| formula | space group | system | theory | remark | result |
|---|---|---|---|---|---|
| hexagonal hafnium chromium silicide Hf2Cr3Si | P6_3/mmc, no. 194 | La_{Hf}, 1/12 substitution | optB88-vdW | doubtful: it includes the strain energy of another functional's geometry | substitutional energy 2.68 eV |
| rhombohedral Mg-Ti-Pd-Zn compound MgTi2Pd4Zn | R-3m, no. 166 | neutral V_{Pd} (8-fold site), 32 atoms/cell | r²SCAN+SOC | - | density of states within about 0.4 eV of the Fermi energy 0.780 states/eV per atom |
| YGaF6 | Fm-3m | neutral Ga vacancy, 32-atom cell | DFT-PBEsol | - | net μ_spin per cell 3 μB; largest single-site spin moment (m_max) 0.474 μB |
| monoclinic Y8C4Bi | C2/m, no. 12 | - | DFT-r2SCAN | - | density of states within about 0.4 eV of the Fermi energy 0.683 states/eV per atom |
| hexagonal manganese zinc gallium carbide Mn4ZnGaC2 | P-6m2, no. 187 | (11-20)-oriented surface, 4.3 Å slab | BEEF-vdW | - | work function Φ 4.48 eV |
| Pd2CuSn4 | R-3m | (10-11) surface, 3.7 Å film | DFT-r2SCAN | doubtful | density of states within about 0.2 eV of the Fermi energy 0.678 states/eV per atom |
| tetragonal calcium magnesium antimonide CaMgSb | I4/mmm, no. 139 | - | r²SCAN+SOC | - | density of states within about 0.4 eV of the Fermi energy 0.185 states/eV per atom |
| monoclinic ordered Mo0.25W0.75Te2 | Pm, no. 6 | - | rVV10 | - | enthalpy of formation -0.05 eV per atom |
| NaBa3BiO6 | R-3c | Li substituting for Na, 1 in 4 | DD-r²SCANH | - | calculated largest gap near EF 4.593 eV; calculated occupied-unoccupied gap 4.593 eV |
| orthorhombic Ca2CoC2N2 | Ibam, no. 72 | Ga_{Co}, 1/4 substitution | DFT-HSE06 | - | substitutional energy 2.36 eV |
| triclinic ordered GaP0.5Sb0.5 | P1, no. 1 | neutral Ga_{Sb} (site 1 of 2), 32-atom simulation cell, with respect to the elemental phases | DFT-PBEsol | - | E_form 1.11 eV |
| hexagonal MoN2 (molybdenum dinitride) | P-6m2, no. 187 | vanadium at the Mo position, 1/12 substitution | DFT-HSE06 | - | calculated largest gap near EF 1.108 eV; calculated occupied-unoccupied gap 0.000 eV |